Y3Ir2NiAl3 (space group P-62m, no. 189), (10-10) facet, 12.0 Å film | HSE | theoretical VBM–CBM gap 0.00 eV
Co2PdNi3 (space group C2/m, no. 12) | r²SCAN | density of states within about 0.2 eV of the Fermi energy 0.942 states/eV per atom | degree of spin polarisation around EF -72.43 % | largest on-site spin moment 2.017 μB
HfCrAl4 (space group Pmma, no. 51) | GGA-PBEsol | density of states within about 0.4 eV of the Fermi energy 0.568 states/eV per atom | degree of spin polarisation around EF -8.36 % | largest on-site spin moment 0.980 μB
kotulskite (palladium monotelluride), substitutional vanadium on the palladium site, 1 in 16 | r2SCAN+D3(BJ)-ATM | density of states within about 0.4 eV of the Fermi energy 0.537 states/eV per atom | degree of spin polarisation around EF 6.70 % | total magnetic moment per cell 2.876 μB | largest on-site spin moment 2.418 μB
CaScAu4 (space group P4/mmm, no. 123), (101) facet, 13.3 Å film | HSE | theoretical VBM–CBM gap 0.00 eV
L12 TiAl3 (space group Pm-3m), Pt substituting for Ti, 1 in 8 | HSE | density of states within about 0.4 eV of the Fermi energy 0.365 states/eV per atom
FeF3 (space group I41/amd), Zn substituting for Fe, 1 in 8 | DFT-LDA (remark: doubtful: the moment doesn't fit the electron count, so bands are partly filled on this k-mesh) | total magnetic moment per cell 5.222 μB | largest on-site spin moment 4.189 μB
Mn2ZrWO8 (space group Cmmm, no. 65) | PBEsol+SOC (remark: not the ground state) | largest on-site spin moment 3.611 μB | max. abs. orbital moment on a single atom 0.033 μB
In2F3 (space group C2/m, no. 12) | r²SCAN | closest atom–atom distance 2.180 angstrom
FeNbGe2 (space group P4/nmm, no. 129), Ti_{Nb}, 1 in 8 | PET-OMat-S (machine-learned potential) | energy of substitution -0.46 eV
V4Rh5, (100) film, about 8 Å thick ({110} on the underlying cubic axes), with Ir for the outermost Rh | rev-vdW-DF2 | WF 4.91 eV
Cs2PdSe2 (space group Pbam, no. 55) | vdW-DF3-opt1 | electron band mass 0.72 m0
RbAu3Si (space group R3, no. 146), neutral Kr_{i}, 35-atom cell, from the pure elements | HSE (remark: doubtful: it includes the strain energy of another functional's geometry) | formation energy E_f 3.72 eV
RhAl8 (space group I4/mmm, no. 139), (100) facet, 12.6 Å film | GGA-PBEsol | density of states within about 0.2 eV of the Fermi energy 0.472 states/eV per atom
Ba2AgB2O6 (space group C2/m, no. 12) | rMS-RPBEl | density of states within about 0.4 eV of the Fermi energy 0.112 states/eV per atom
AgHg2InTe4 (space group I-42m, no. 121), Al_{Hg}, 1 in 8 | DFT-LDA (remark: doubtful: it includes the strain energy of another functional's geometry) | energy of substitution -0.18 eV